| Compound | Symmetry | System | Theory | Remark | Isotropic hyperfine parameter a(⁶⁹Ga) [MHz] | Axial hyperfine coupling constant b of ⁶⁹Ga (with A∥ = a + 2b) [MHz] |
|---|---|---|---|---|---|---|
| wurtzite GaN | P6_3mc, No. 186 | defect pair of a lithium dopant on a gallium site and a phosphorus dopant on a nitrogen site, charge +1, spin 1/2, about C1 symmetry, nucleus: Ga with 3 N at 1.92 to 1.95 Å and 1 P at 2.33 Å, 2.33 Å from the atom with the most spin, mean of 2 alike | r2SCAN on HSE06 geometries | this charge is never the stable one; the isotropic part lacks core polarization; in a test radical the isotropic part was over 25% off the all-electron value | 1.72 | 10.6 |